| crystal | symmetry | system | method | remark | result | measured |
|---|---|---|---|---|---|---|
| rutile-type magnesium difluoride | - | biaxially strained by +1.6% in the (001) plane, cell otherwise fixed | GW (G₀W₀@PBE) | - | calculated band gap Eg 10.91 eV | unstrained MgF2 (P42/mnm): band gap 12.0 eV |
| In₄Ga₂N₃As₃ | Cm, no. 8 | - | PET-MAD-S 1.6 (machine-learned potential) | - | lowest zone-centre optic mode frequency (negative when imaginary) 48.25 cm^-1 | - |
| WMoN₂ | Pmm2, no. 25 | +1% equibiaxial strain in (010) | DFT-PBE | - | distance from Mo to its farthest first-shell neighbor 2.247 Å; strain perpendicular to the (010) plane -0.625 % | - |
| SrBaTi₂O₆ | P4/mmm, no. 123 | - | DFT-PBE | - | electron effective mass m* 0.59 mₑ | - |
| CdHgCl₂Br₂ | P2₁/m, no. 11 | - | PET-OMat-S+D3(BJ) (machine-learned potential) | - | cell volume per atom 27.9 Å³ per atom | - |
| cobalt monoboride (CoB) | Pnma, no. 62 | biaxially strained by +1.6% in the (001) plane, cell otherwise fixed | DFT (LDA) | - | strain energy Es 8.724 meV/atom; mean in-plane stress (negative in compression) 11.43 GPa | - |
| MgZn6O7 | R3m | +2% biaxial strain in the (0001) plane | DFT-PBEsol | - | electron effective mass m* 0.15 mₑ | - |
| KYGa₂Sb₂ | Pmm2, no. 25 | 3 GPa | DFT-PBE | - | a-axis lattice constant 3.986 Å; lattice parameter b 4.248 Å; c lattice constant 9.497 Å; density 5.278 g/cm^3; mean nearest-neighbour (NN) spacing 2.851 Å; shortest Ga nearest-neighbour distance 2.585 Å | - |
| GaBAsP | R3m, no. 160 | uniaxial [11̄00] strain of +1.5%, laterally clamped | DFT (LDA) | without LO-TO splitting | highest-frequency Γ mode without LO–TO splitting 721 cm^-1 | - |
| TiVP₄O₁₄ | P1, no. 1 | +1% equibiaxial strain in (001) | DFT-PBE | - | cell volume per atom 13.5 Å³ per atom | - |
| ZrWSi2 | Pmmm | at 3 GPa | DFT-PBEsol | - | N(E) within ~0.2 eV of EF 0.551 states/eV per atom; average band velocity magnitude at EF 5.455 10⁵ m/s | - |
| Rb₂HgBiF₆ | Fm3̄m, no. 225 | - | PET-MAD-S 1.6 (machine-learned potential) | - | heat of formation -2.38 eV/atom | - |